Relaxed structures from a DFT study of Si on C's site at the C core of the Frank partial of vacancy type in SiC (P63mc)

They can include metastable forms and reference structures, such as a clean host or a free molecule. Learned potentials proposed many of the starting structures, and made any amorphous part.

The defect in the dipole's cell (C359Si361), relaxed in r2SCAN:
720
Lattice="15.9459 -19.0004 0.0069 16.0182 19.0004 0.1043 0 0 12.3107" pbc="T T T"
C 15.935 -9.072 0.032
Si 19.472 -8.432 0.049
C 21.251 -8.993 0.051
C 14.199 -6.489 0.051
C 19.482 -6.545 0.072
Si 15.985 -5.93 0.069
Si 21.237 -5.865 0.074
C 16.037 -4.06 0.105
C 21.256 -4 0.094
C 10.719 -3.712 0.068
Si 17.801 -3.438 0.11
Si 12.561 -3.34 0.105
C 17.885 -1.565 0.15
C 8.976 2.865 0.114
Si 10.734 3.742 0.15
Si 21.249 3.99 0.147
C 10.685 5.601 0.113
Si 7.111 5.749 0.064
C 16.01 5.928 0.122
C 21.275 5.85 0.107
Si 12.456 6.372 0.117
Si 17.77 6.569 0.115
C 7.123 7.656 0.063
C 12.466 8.25 0.095
C 17.767 8.461 0.092
Si 10.658 8.678 0.085
Si 15.99 9.076 0.091
C 10.662 10.56 0.065
C 12.726 -1.518 0.19
Si 11.023 -0.874 0.236
Si 16.146 -0.936 0.16
Si 21.364 -0.914 0.15
C 16.137 0.929 0.191
Si 14.402 1.548 0.205
Si 19.545 1.55 0.221
C 14.297 3.407 0.159
C 19.494 3.421 0.155
Si 16.035 4.055 0.151
C 11.085 0.916 0.299
C 21.281 0.915 0.303
Si 9.269 1.04 0.36
C 25.257 0.461 1.345
Si 4.447 -2.306 1.434
C 4.429 -0.341 1.387
Si 0.771 0.326 1.431
Si 6.235 0.364 1.375
C 16.77 -16.75 1.472
C 18.609 -14.193 1.522
C 13.228 -14.037 1.501
Si 15.026 -13.486 1.514
C 15.039 -11.568 1.543
C 9.729 -11.1 1.52
Si 13.284 -10.822 1.537
C 7.945 -8.393 1.507
Si 11.515 -8.15 1.541
C 6.159 -5.693 1.484
Si 7.977 -5.277 1.494
C 8.012 -3.4 1.47
C 2.618 -2.902 1.45
Si 24.231 -1.105 1.538
C 30.88 -0.306 1.539
Si 27.181 0.531 1.479
C 6.302 2.353 1.523
Si 2.65 2.886 1.476
Si 20.396 -13.504 1.55
C 20.396 -11.579 1.574
Si 18.603 -10.991 1.562
C 18.597 -9.093 1.581
C 13.266 -8.931 1.556
C 23.923 -8.748 1.6
Si 16.829 -8.455 1.577
Si 22.118 -8.304 1.595
C 16.846 -6.567 1.604
C 22.119 -6.437 1.61
C 11.524 -6.269 1.56
Si 18.612 -5.936 1.614
Si 13.344 -5.835 1.594
Si 23.866 -5.712 1.6
C 18.651 -4.064 1.642
C 13.407 -3.987 1.64
C 23.846 -3.892 1.597
Si 15.191 -3.419 1.65
Si 20.401 -3.405 1.641
Si 9.826 -3.031 1.614
Si 25.498 -2.979 1.592
C 29.105 -2.935 1.567
C 27.361 2.521 1.563
Si 29.181 3.027 1.576
Si 8.027 3.312 1.637
Si 23.876 3.8 1.577
C 8.021 5.22 1.617
C 23.931 5.646 1.589
Si 25.752 6.003 1.602
Si 9.772 6.095 1.644
Si 20.414 6.507 1.644
C 9.794 7.979 1.626
Si 7.979 8.374 1.604
C 15.122 8.421 1.634
C 20.416 8.388 1.624
Si 23.992 8.719 1.611
Si 13.327 8.939 1.63
Si 18.653 9.073 1.628
C 13.317 10.839 1.608
C 18.637 10.97 1.611
Si 11.509 11.295 1.601
Si 22.196 11.402 1.607
Si 16.854 11.631 1.606
C 11.494 13.211 1.589
C 16.835 13.554 1.586
Si 13.214 14.086 1.581
Si 18.631 14.17 1.58
Si 14.965 16.754 1.556
C 15.296 -1.556 1.699
C 20.498 -1.545 1.683
Si 13.572 -0.918 1.726
Si 18.741 -0.938 1.693
Si 16.968 1.561 1.729
C 11.683 3.321 1.702
C 16.899 3.438 1.693
C 22.092 3.359 1.69
Si 13.414 3.989 1.693
Si 18.644 4.055 1.69
C 13.372 5.84 1.66
C 18.641 5.93 1.658
Si 15.125 6.535 1.657
C 9.954 -1.196 1.791
C 13.59 0.925 1.757
C 18.705 0.927 1.75
Si 11.852 1.507 1.81
Si 22.171 1.514 1.88
C 8.768 -0.081 2.027
C 7.282 -0.542 2.637
Si 24.477 1.275 2.83
Si 7.177 -2.512 2.919
Si 3.523 0.313 2.942
C 14.032 -16.691 3.006
Si 15.863 -16.095 3.016
C 15.906 -14.169 3.048
Si 12.378 -13.297 3.045
C 8.841 -5.975 3.039
Si 5.311 -4.952 3.013
C 5.342 -3.004 2.978
C 1.689 -0.322 2.968
C 28.052 -0.27 3.041
C 3.565 2.25 3.012
Si 17.704 -13.549 3.064
C 17.713 -11.631 3.094
C 12.382 -11.385 3.071
Si 15.939 -10.967 3.088
Si 21.26 -10.879 3.122
Si 10.636 -10.572 3.062
C 15.935 -9.072 3.109
C 21.251 -8.993 3.129
C 10.603 -8.683 3.074
Si 14.179 -8.366 3.102
Si 19.472 -8.431 3.126
Si 24.797 -8.042 3.14
Si 8.85 -7.864 3.051
C 14.2 -6.49 3.129
C 19.483 -6.545 3.149
C 24.799 -6.171 3.138
Si 15.985 -5.93 3.146
Si 10.667 -5.58 3.101
Si 26.52 -5.271 3.134
C 10.717 -3.716 3.15
Si 22.994 -3.317 3.135
C 26.492 -3.341 3.128
Si 28.154 -2.335 3.101
C 23.16 -1.422 3.109
Si 29.949 0.356 3.075
Si 5.375 2.954 3.053
C 24.696 3.093 3.095
Si 26.54 3.325 3.112
C 5.365 4.899 3.091
C 26.598 5.247 3.137
Si 7.11 5.752 3.145
Si 23.073 6.328 3.141
C 7.123 7.658 3.141
C 23.075 8.202 3.149
C 10.662 10.561 3.142
C 21.301 10.841 3.149
C 15.972 10.98 3.149
Si 14.172 11.55 3.143
Si 19.535 11.584 3.144
C 14.144 13.492 3.124
C 19.525 13.506 3.123
Si 15.924 14.187 3.121
C 15.895 16.116 3.099
Si 17.716 16.752 3.091
Si 21.237 -5.865 3.152
C 16.038 -4.06 3.182
C 21.257 -4 3.171
Si 17.801 -3.438 3.187
Si 12.557 -3.34 3.182
C 17.886 -1.565 3.228
Si 16.147 -0.936 3.238
Si 21.365 -0.914 3.228
C 8.987 2.86 3.193
C 14.3 3.409 3.236
C 19.495 3.421 3.233
Si 10.734 3.743 3.226
Si 21.25 3.99 3.224
Si 16.036 4.056 3.228
C 10.685 5.602 3.191
C 16.011 5.929 3.2
C 21.275 5.85 3.185
Si 12.456 6.372 3.194
Si 17.77 6.57 3.194
C 12.466 8.251 3.173
C 17.767 8.462 3.171
Si 10.658 8.679 3.163
Si 21.319 8.952 3.16
Si 15.99 9.077 3.169
C 12.701 -1.514 3.259
Si 10.988 -0.877 3.303
C 16.14 0.93 3.27
Si 14.406 1.55 3.282
Si 19.547 1.551 3.298
C 11.05 0.913 3.36
C 21.283 0.915 3.381
Si 9.228 1.018 3.458
Si 6.356 0.241 4.312
C 4.484 -0.35 4.431
C 25.256 0.461 4.422
Si 7.973 -5.227 4.549
C 8.002 -3.317 4.498
C 2.623 -2.899 4.527
Si 4.453 -2.301 4.505
Si 0.768 0.327 4.51
C 16.767 -16.749 4.551
C 18.606 -14.19 4.601
C 13.227 -14.036 4.579
Si 15.024 -13.485 4.591
Si 20.392 -13.498 4.631
C 15.038 -11.568 4.621
C 9.729 -11.1 4.598
Si 18.601 -10.988 4.64
Si 13.283 -10.822 4.615
C 13.266 -8.931 4.634
C 7.943 -8.394 4.586
Si 11.516 -8.15 4.619
C 11.526 -6.269 4.639
C 6.166 -5.675 4.56
C 29.105 -2.935 4.645
Si 24.231 -1.105 4.616
C 30.877 -0.305 4.619
Si 27.179 0.531 4.556
C 6.338 2.302 4.561
C 27.36 2.521 4.641
Si 2.646 2.888 4.553
Si 14.964 16.755 4.635
C 20.394 -11.575 4.654
C 18.596 -9.091 4.659
C 23.923 -8.747 4.678
Si 16.829 -8.454 4.655
Si 22.118 -8.303 4.673
C 16.847 -6.567 4.681
C 22.119 -6.436 4.688
Si 18.613 -5.936 4.691
Si 13.345 -5.834 4.671
Si 23.866 -5.712 4.678
C 18.653 -4.064 4.719
C 13.406 -3.985 4.715
C 23.845 -3.891 4.675
Si 15.19 -3.419 4.726
Si 20.402 -3.405 4.719
Si 9.823 -3.013 4.689
Si 25.498 -2.979 4.67
Si 29.18 3.028 4.653
Si 8.036 3.309 4.707
Si 23.876 3.8 4.655
C 8.024 5.22 4.694
C 23.931 5.646 4.667
C 13.372 5.84 4.738
C 18.641 5.931 4.736
Si 25.752 6.003 4.68
Si 9.774 6.096 4.721
Si 15.125 6.535 4.734
Si 20.415 6.508 4.722
C 9.794 7.98 4.704
Si 7.979 8.375 4.682
C 15.122 8.421 4.712
C 20.416 8.389 4.702
Si 23.991 8.719 4.69
Si 13.328 8.939 4.708
Si 18.654 9.077 4.705
C 13.317 10.839 4.686
C 18.64 10.976 4.687
Si 11.509 11.296 4.679
Si 22.202 11.413 4.684
Si 16.856 11.633 4.683
C 11.494 13.211 4.667
C 16.839 13.556 4.663
Si 13.214 14.086 4.659
Si 18.636 14.175 4.658
C 15.289 -1.554 4.772
C 20.5 -1.545 4.76
Si 13.561 -0.916 4.795
Si 18.743 -0.937 4.769
C 13.58 0.926 4.825
C 18.708 0.927 4.827
Si 16.973 1.562 4.805
C 11.684 3.319 4.774
C 16.901 3.439 4.77
C 22.092 3.359 4.768
Si 13.414 3.989 4.769
Si 18.645 4.055 4.767
C 9.96 -1.182 4.872
Si 11.838 1.504 4.872
Si 22.17 1.514 4.959
C 8.778 -0.065 5.111
C 7.294 -0.551 5.678
Si 24.476 1.275 5.908
Si 7.186 -2.504 5.989
C 1.705 -0.321 6.034
Si 3.554 0.313 5.999
C 14.029 -16.69 6.083
Si 15.859 -16.093 6.093
C 15.904 -14.168 6.126
Si 17.701 -13.548 6.14
Si 12.378 -13.296 6.123
C 12.381 -11.383 6.149
Si 10.635 -10.57 6.14
Si 8.847 -7.852 6.122
C 8.836 -5.951 6.103
Si 5.314 -4.944 6.091
C 5.348 -2.997 6.054
C 28.049 -0.27 6.118
C 3.574 2.246 6.08
Si 5.393 2.924 6.104
C 17.711 -11.63 6.171
Si 15.938 -10.966 6.165
Si 21.26 -10.876 6.198
C 15.935 -9.072 6.187
C 21.252 -8.991 6.207
C 10.6 -8.679 6.151
Si 14.179 -8.366 6.179
Si 19.472 -8.431 6.204
Si 24.797 -8.042 6.218
C 14.201 -6.49 6.206
C 19.482 -6.544 6.227
C 24.799 -6.171 6.216
Si 15.986 -5.929 6.223
Si 21.237 -5.865 6.23
Si 10.666 -5.573 6.175
Si 26.52 -5.271 6.212
C 21.256 -3.999 6.25
C 10.717 -3.709 6.223
Si 22.994 -3.317 6.213
C 26.492 -3.341 6.206
Si 28.153 -2.335 6.178
C 23.16 -1.421 6.187
Si 29.944 0.356 6.151
C 24.696 3.093 6.173
Si 26.54 3.325 6.19
C 5.372 4.886 6.156
C 26.598 5.247 6.214
Si 7.111 5.75 6.219
Si 23.073 6.328 6.218
C 7.122 7.657 6.218
C 23.074 8.201 6.226
C 17.767 8.463 6.247
Si 10.658 8.679 6.24
Si 21.32 8.956 6.236
Si 15.99 9.078 6.246
C 10.661 10.561 6.22
C 21.303 10.847 6.225
C 15.973 10.981 6.226
Si 14.173 11.551 6.22
Si 19.537 11.588 6.222
C 14.145 13.493 6.201
C 19.529 13.51 6.201
Si 15.926 14.188 6.198
C 15.898 16.118 6.176
Si 17.722 16.754 6.167
C 16.039 -4.06 6.257
Si 17.802 -3.438 6.264
Si 12.558 -3.337 6.257
C 17.887 -1.565 6.302
C 12.705 -1.512 6.335
Si 16.149 -0.935 6.309
Si 21.365 -0.915 6.306
C 16.142 0.93 6.341
Si 14.409 1.551 6.35
C 8.993 2.865 6.269
C 14.301 3.41 6.311
C 19.495 3.421 6.311
Si 10.738 3.745 6.301
Si 21.249 3.99 6.302
Si 16.037 4.057 6.305
C 10.688 5.603 6.267
C 21.275 5.85 6.263
C 16.012 5.93 6.277
Si 12.457 6.373 6.272
Si 17.771 6.571 6.271
C 12.466 8.252 6.251
Si 10.995 -0.87 6.38
C 11.059 0.919 6.433
Si 19.546 1.551 6.377
C 21.282 0.915 6.459
Si 9.238 1.024 6.537
Si 6.347 0.24 7.348
C 4.479 -0.35 7.505
C 25.255 0.461 7.501
C 16.767 -16.748 7.623
C 6.168 -5.672 7.638
Si 7.976 -5.224 7.624
C 8.006 -3.315 7.574
C 2.624 -2.898 7.605
Si 4.455 -2.299 7.58
Si 0.764 0.327 7.576
Si 27.179 0.531 7.634
C 6.34 2.304 7.629
Si 2.647 2.888 7.622
C 18.606 -14.19 7.673
C 13.227 -14.036 7.657
Si 15.025 -13.485 7.669
Si 20.393 -13.499 7.696
C 15.038 -11.567 7.699
C 20.394 -11.575 7.726
C 9.729 -11.099 7.675
Si 18.601 -10.988 7.716
Si 13.283 -10.821 7.692
C 18.596 -9.091 7.736
C 13.266 -8.93 7.711
Si 16.829 -8.454 7.733
C 7.944 -8.391 7.659
Si 11.516 -8.148 7.695
C 11.526 -6.267 7.712
Si 13.346 -5.834 7.746
Si 25.498 -2.978 7.748
C 29.104 -2.935 7.722
Si 24.231 -1.105 7.694
C 30.875 -0.305 7.69
C 27.36 2.521 7.719
Si 29.18 3.028 7.731
Si 23.876 3.8 7.733
C 23.931 5.646 7.745
C 11.494 13.211 7.744
C 16.84 13.556 7.74
Si 13.214 14.086 7.736
Si 18.637 14.176 7.735
Si 14.964 16.755 7.711
C 23.924 -8.747 7.755
Si 22.118 -8.303 7.751
C 16.846 -6.566 7.759
C 22.119 -6.436 7.766
Si 18.612 -5.936 7.769
Si 23.866 -5.712 7.756
C 18.651 -4.063 7.797
C 13.409 -3.986 7.789
C 23.845 -3.891 7.753
Si 15.193 -3.419 7.801
Si 20.401 -3.405 7.797
Si 9.828 -3.008 7.766
C 15.301 -1.556 7.844
C 20.498 -1.545 7.838
Si 18.741 -0.938 7.847
Si 8.04 3.31 7.779
C 11.689 3.325 7.849
C 16.899 3.438 7.848
C 22.092 3.359 7.846
Si 13.418 3.991 7.845
Si 18.644 4.055 7.845
C 8.025 5.22 7.77
C 13.374 5.842 7.815
C 18.641 5.931 7.813
Si 25.752 6.003 7.758
Si 9.775 6.096 7.798
Si 15.127 6.536 7.812
Si 20.414 6.508 7.799
C 9.795 7.979 7.781
Si 7.98 8.375 7.759
C 15.122 8.422 7.789
C 20.416 8.39 7.778
Si 23.992 8.721 7.765
Si 13.328 8.939 7.785
Si 18.654 9.077 7.782
C 13.317 10.839 7.763
C 18.64 10.977 7.764
Si 11.509 11.296 7.757
Si 22.203 11.416 7.761
Si 16.856 11.633 7.76
C 9.97 -1.177 7.949
Si 13.579 -0.916 7.863
C 13.598 0.926 7.893
C 18.704 0.927 7.905
Si 11.865 1.512 7.933
Si 16.968 1.561 7.883
Si 22.17 1.514 8.037
C 8.78 -0.054 8.172
C 7.297 -0.556 8.692
Si 24.476 1.275 8.987
C 5.349 -2.995 9.133
Si 7.187 -2.501 9.067
C 1.681 -0.322 9.1
Si 3.511 0.313 9.059
C 3.566 2.25 9.15
C 14.032 -16.691 9.161
Si 15.863 -16.095 9.169
C 15.906 -14.169 9.203
Si 17.704 -13.55 9.217
Si 12.378 -13.297 9.2
C 17.713 -11.631 9.248
C 12.382 -11.384 9.227
Si 15.939 -10.966 9.243
Si 10.636 -10.571 9.217
C 10.603 -8.682 9.228
Si 8.851 -7.859 9.195
C 8.844 -5.966 9.172
Si 10.669 -5.575 9.25
Si 5.316 -4.946 9.17
C 28.052 -0.27 9.196
Si 29.949 0.356 9.228
Si 5.377 2.952 9.162
C 5.366 4.899 9.223
Si 17.717 16.752 9.242
Si 21.26 -10.879 9.275
C 15.935 -9.072 9.264
C 21.251 -8.993 9.284
Si 14.179 -8.366 9.257
Si 19.472 -8.431 9.282
Si 24.797 -8.042 9.295
C 14.2 -6.489 9.284
C 19.482 -6.545 9.305
C 24.799 -6.171 9.294
Si 15.985 -5.929 9.301
Si 21.237 -5.865 9.308
Si 26.52 -5.271 9.29
C 16.038 -4.06 9.336
C 21.256 -3.999 9.327
C 10.724 -3.711 9.296
Si 17.801 -3.438 9.342
Si 12.565 -3.34 9.331
Si 22.993 -3.317 9.291
C 26.492 -3.341 9.284
Si 28.154 -2.335 9.256
C 23.159 -1.421 9.265
C 8.998 2.869 9.344
C 24.696 3.093 9.251
Si 26.54 3.325 9.268
C 26.598 5.247 9.292
C 10.689 5.603 9.345
Si 7.11 5.753 9.293
C 21.275 5.85 9.34
Si 23.073 6.329 9.295
Si 12.458 6.373 9.349
Si 17.77 6.569 9.348
C 7.123 7.658 9.295
C 23.075 8.202 9.303
C 12.467 8.251 9.328
C 17.766 8.461 9.324
Si 10.658 8.679 9.318
Si 21.32 8.954 9.313
Si 15.99 9.077 9.324
C 10.662 10.56 9.298
C 21.302 10.844 9.301
C 15.972 10.98 9.302
Si 14.172 11.55 9.298
Si 19.537 11.586 9.299
C 14.144 13.492 9.278
C 19.529 13.509 9.279
Si 15.924 14.187 9.274
C 15.895 16.116 9.253
C 17.885 -1.565 9.381
C 12.738 -1.518 9.4
Si 11.044 -0.866 9.434
Si 16.147 -0.937 9.39
Si 21.364 -0.914 9.383
C 16.138 0.929 9.422
Si 14.403 1.548 9.432
C 14.297 3.408 9.391
C 19.494 3.421 9.389
Si 10.743 3.745 9.378
Si 21.249 3.989 9.38
Si 16.035 4.055 9.384
C 16.011 5.928 9.355
C 11.104 0.923 9.482
C 21.28 0.915 9.537
Si 19.545 1.55 9.454
Si 9.298 1.043 9.581
Si 6.198 0.352 10.285
C 8.024 -3.365 10.641
C 4.403 -0.349 10.561
C 25.256 0.461 10.578
C 16.77 -16.75 10.703
C 13.228 -14.037 10.734
Si 15.026 -13.486 10.747
C 7.946 -8.391 10.736
C 6.167 -5.683 10.715
Si 7.985 -5.255 10.691
C 2.619 -2.903 10.682
Si 4.45 -2.308 10.658
Si 0.77 0.326 10.659
Si 27.181 0.531 10.712
C 6.309 2.355 10.686
Si 2.65 2.885 10.702
C 18.609 -14.193 10.753
Si 20.396 -13.505 10.777
C 15.039 -11.568 10.776
C 20.396 -11.579 10.806
C 9.729 -11.1 10.753
Si 18.603 -10.991 10.794
Si 13.284 -10.822 10.77
C 18.597 -9.092 10.814
C 13.266 -8.931 10.789
C 23.924 -8.748 10.833
Si 16.829 -8.455 10.81
Si 22.118 -8.304 10.828
Si 11.515 -8.149 10.773
C 16.846 -6.566 10.837
C 22.118 -6.437 10.843
C 11.524 -6.268 10.791
Si 18.612 -5.936 10.847
Si 13.344 -5.833 10.825
Si 23.866 -5.712 10.833
C 23.845 -3.892 10.831
Si 9.841 -3.009 10.837
Si 25.498 -2.979 10.825
C 29.105 -2.935 10.8
Si 24.231 -1.105 10.772
C 30.879 -0.306 10.771
C 27.361 2.521 10.796
Si 29.181 3.027 10.809
Si 23.876 3.8 10.811
C 8.021 5.22 10.845
C 23.931 5.646 10.822
Si 25.752 6.003 10.835
Si 7.979 8.374 10.837
Si 23.993 8.72 10.843
C 13.318 10.839 10.841
C 18.637 10.971 10.839
Si 11.509 11.295 10.834
Si 22.201 11.408 10.838
Si 16.854 11.631 10.837
C 11.494 13.211 10.822
C 16.835 13.554 10.816
Si 13.214 14.086 10.814
Si 18.631 14.17 10.812
Si 14.964 16.754 10.789
C 18.651 -4.064 10.875
C 13.407 -3.985 10.87
Si 15.192 -3.419 10.881
Si 20.401 -3.405 10.875
C 15.296 -1.556 10.928
C 20.498 -1.545 10.916
Si 18.74 -0.938 10.926
Si 8.032 3.312 10.85
C 11.681 3.317 10.934
C 16.898 3.437 10.927
C 22.092 3.359 10.923
Si 13.413 3.987 10.926
Si 18.643 4.054 10.923
C 13.371 5.838 10.894
C 18.64 5.93 10.891
Si 9.774 6.095 10.875
Si 15.125 6.534 10.89
Si 20.414 6.507 10.876
C 9.794 7.979 10.859
C 15.122 8.421 10.867
C 20.415 8.388 10.855
Si 13.328 8.939 10.863
Si 18.653 9.073 10.858
C 10.065 -1.175 11
Si 13.571 -0.92 10.952
C 13.588 0.922 10.983
C 18.704 0.927 10.983
Si 11.849 1.501 11.026
Si 16.967 1.561 10.962
C 8.979 0 11.141
Si 22.169 1.514 11.114
Si 7.352 -0.519 11.887
Si 24.477 1.275 12.064
C 14.033 -16.691 12.239
Si 15.864 -16.095 12.248
Si 5.288 -4.983 12.248
C 5.312 -3.055 12.217
Si 7.182 -2.743 12.204
C 1.696 -0.323 12.192
Si 3.534 0.316 12.161
C 3.57 2.247 12.236
C 15.907 -14.17 12.281
Si 17.705 -13.551 12.296
Si 12.378 -13.297 12.278
C 17.713 -11.632 12.326
C 12.382 -11.384 12.304
Si 15.939 -10.967 12.32
Si 10.636 -10.572 12.295
C 10.602 -8.682 12.306
Si 14.179 -8.366 12.335
Si 8.85 -7.86 12.277
C 8.839 -5.965 12.262
Si 10.666 -5.577 12.331
Si 28.154 -2.335 12.334
C 23.159 -1.421 12.343
C 28.053 -0.27 12.274
Si 29.95 0.356 12.307
Si 5.38 2.934 12.263
C 24.696 3.093 12.328
Si 26.54 3.325 12.345
C 5.371 4.888 12.312
C 15.896 16.116 12.331
Si 17.718 16.751 12.322
Si 21.261 -10.88 12.354
Si 24.797 -8.042 12.373
C 24.799 -6.171 12.371
Si 26.52 -5.271 12.367
Si 22.993 -3.317 12.369
C 26.492 -3.341 12.361
C 26.598 5.247 12.37
Si 23.073 6.328 12.373
C 23.075 8.202 12.381
Si 21.319 8.951 12.39
C 21.299 10.84 12.378
C 15.972 10.979 12.381
Si 14.172 11.55 12.376
Si 19.528 11.574 12.377
C 14.144 13.492 12.356
C 19.509 13.486 12.356
Si 15.924 14.186 12.353
